Computed values

a PbTi$_{2}$O$_{5}$(100) slab (Pmmn) (3.7 Å film) was studied in HSE, where its electron affinity (EA) equals 2.25 eV.
Within HSE, the (001) surface of Y2GaTe (Cmcm) (6.2 Å film) is found to have a density of states N(E) averaged over approximately E$_{F}$ ± 0.2 eV of 0.937 states/eV per atom.
Within mBEEF, Lu$_{4}$Sc$_{2}$IrO$_{12}$ (P1) is found to have a maximum spin magnetic moment on a single atom of 1.579 Bohr magnetons.
Within OFR2, Ag incorporated on the Ni sublattice (site 4 of 5) in PtNi$_{7}$Ge$_{8}$ (Cm) (1 in 14) is found to have a density of states N(E) averaged over approximately E$_{F}$ ± 0.4 eV of 0.346 states/eV per atom.
Au incorporated on the Cu sublattice in Co$_{9}$AgCu$_{2}$ (C2/m) (1 in 8) was studied in r²SCAN+rVV10 (remark: doubtful: it includes the strain energy of another functional's geometry), where its substitution energy E$_{sub}$ equals 0.31 eV.
The (11-20) surface of Co3Zn (P-6m2) (5.0 Å film) was studied in HSE12s, where its theoretical band gap E$_{g}$ equals 0.00 eV.
A neutral Al vacancy in ordered In$_{0.75}$Al$_{0.25}$Sb (C2) (48-atom cell, from the pure elements) was studied in GGA-PBEsol (remark: doubtful), where its defect formation energy equals 2.03 eV.
Within optB88-vdW, a HgZn$_{2}$O$_{3}$(010) slab (Fdd2) (15.3 Å film) (remark: doubtful: it includes the strain energy of another functional's geometry) is found to have an E$_{surf}$ of 1.19 J/m².